Within HSE06 ΔSCF on r2SCAN+rVV10 geometries, a surface Ga atom (bonded to 3 O, and to O of the adsorbate; 1.2 Å below the adsorbate-free surface's top heavy atom) beside intact adsorbed Si(OEt)4 on am-InGaZnO<sub>4</sub> with a surface OH concentration of 6.9 per nm² (coverage 0.86 × 10¹⁴ cm⁻²) (remark: its lab check passed, but had no case like this; one small patch, and a learned potential made the glass; the surface is metastable, as it has a lower form; partly dissociated, with a bond stretched by over 18%; a bond of the surface opens) is found to have a Ga 2p3/2 chemical shift referenced to the substrate's own Ga 2p3/2 line of 0.52 eV.